Simulation summary

r2SCAN+rVV10 run on α-cristobalite SiO2(101) with 4.9 single silanols per nm², band of the O-H stretch of OH bonded to Hf (the 2nd highest in wavenumber of 3 such; one mode per cell) at the reacting site before the step Hf-O-H* + SiCl4 → Hf-O-SiCl3* + HCl (earlier: HfCl4 binds at O-H and loses Cl as HCl, then H2O replaces the grafted group's Cl with OH, releasing HCl (three times)), 1.6 nm² cell finished: mean length of the stretching bonds = 0.959 Å, Cartesian force constant between the bond's two atoms (along the bond) = 51.2 eV/Å²
PBEsol run on H-terminated Si(111) (one H per surface Si atom), band of the antisymmetric Mo-O stretch of O bonded to Mo (one mode per cell) at the reacting site after the step Si-H* + MoO2Cl2 → Si-MoO2Cl* + HCl, 1.2 nm² cell (remark: the product may have lower forms) finished: mean length of the stretching bonds = 1.690 Å